cubic TiWCo4 (F-43m, #216)
functional: r2SCAN
density of states within about 0.2 eV of the Fermi level: 0.722 states/eV per atom
spin polarisation near the Fermi level: -12.44 %
largest spin moment on one atom: 1.486 μB

cubic Zn3Mn (Pm-3m, #221), on the lattice of Ni3Mn
functional: PBEsol
mean distance to the nearest neighbour: 2.478 Å
mean distance from the Zn site to its 12 nearest neighbours: 2.478 Å

Ti2Si3C5 (P3m1)
functional: HSE06
calculated smallest direct gap: 2.096 eV

cubic ordered AlP0.25As0.75 (P-43m, #215), +2% uniaxial strain along [001]
functional: HSE06@PBE
calculated smallest direct gap: 1.922 eV

monoclinic PtPdGeSi (P2_1/m, #11), -1% biaxial strain in the (100) plane
functional: r2SCAN
lattice constant a: 5.720 Å
lattice constant b: 3.570 Å
lattice constant c: 6.080 Å
density: 10.76 g/cm³
mean distance to the nearest neighbour: 2.449 Å
shortest distance from Si to its first shell of neighbours: 2.413 Å

monoclinic AuAgSn3 (C2, #5), +3% uniaxial strain along [100]
functional: r2SCAN
remark: doubtful
energy relative to the unstrained cell: 2.853 meV/atom

D03 Ni3Sn
functional: PBE
remark: without LO-TO splitting
highest zone-center phonon: 226 cm-1

Mg4SSe3 (Cm), Cm order with 42% unlike pairs
functional: HSE06@PBE
calculated band gap: 3.7 eV

HfZrSe2Te2, two-dimensional structure
functional: BLYP
calculated smallest direct gap: 0.210 eV

tetragonal MnFePtPd (P4mm, #99)
functional: PBE
remark: not the ground state
density of states within about 0.2 eV of the Fermi level: 1.134 states/eV per atom
mean Fermi velocity: 2.435 10⁵ m/s
spin polarisation near the Fermi level: -74.87 %
largest spin moment on one atom: 3.839 μB

trigonal ScAlP2 (P3m1, #156)
functional: PBE
lowest optical phonon at the zone centre (negative if imaginary): 76.37 cm⁻¹

orthorhombic GaAl2As2Sb (Imm2, #44)
functional: MACE-MPA-0+D3(BJ) (machine-learned potential)
remark: without LO-TO splitting
highest zone-center phonon: 340 cm-1

rhombohedral Hf2TiMoN4 (R3m, #160), +0.75% biaxial strain in the (11-20) plane
functional: PBE
lattice constant c: 30.66 Å
density: 10.63 g/cm³
mean distance to the nearest neighbour: 2.194 Å
shortest distance from Mo to its first shell of neighbours: 2.198 Å
longest distance from Mo to its first shell of neighbours: 2.239 Å
strain normal to the (11-20) plane: -0.646 %

tetragonal PbGeP2 (I-42d, #122)
functional: PBE
elastic constant C11: 109.3 GPa
elastic constant C12: 53.82 GPa
elastic constant C13: 36.47 GPa
elastic constant C33: 36.20 GPa
elastic constant C44: 20.26 GPa

cubic Ba2Si (Fm-3m, #225)
functional: PBEsol
lattice constant a: 7.832 Å
density: 4.185 g/cm³
mean distance to the nearest neighbour: 3.391 Å
shortest distance from Ba to its first shell of neighbours: 3.391 Å
longest distance from Ba to its first shell of neighbours: 3.391 Å

petedunnite (CaZnSi2O6) (C2/c), +1.5% shear strain between [100] and [010]
functional: r2SCAN
mean distance to the nearest neighbour: 1.728 Å
shortest distance from O to its first shell of neighbours: 1.590 Å
longest distance from O to its first shell of neighbours: 1.688 Å